Computed values

When intermetallic MnGaAl3 [Imma, No. 74] (spins ferromagnetic) is calculated with r²SCAN (remark: doubtful), the V/N is 16 Å3/atom.